La3Te2S (P-3m1), P at the Te position (P_Te), site fraction 1/8 by BEEF-vdW (remark: doubtful: it includes the strain energy of another functional's geometry) -> ΔE_sub -0.33 eV
Mg3Ag2Al7 (R-3m), Si substituting for Al (7-fold site), 1 in 28 by SevenNet-0 (machine-learned potential) -> ΔE_sub 0.39 eV
Sc3HfC2Sb2 (P3m1), Ti substituting for Sc (site 2 of 3), 1 in 12 by DFT (LDA) (remark: doubtful: it includes the strain energy of another functional's geometry) -> ΔE_sub 0.15 eV
YGe2NbO8 (I-4m2), Ga at the Ge position (Ga_Ge) (site 1 of 2), site fraction 1/8 by PET-OMat-S+D3(BJ) (machine-learned potential) -> ΔE_sub 0.70 eV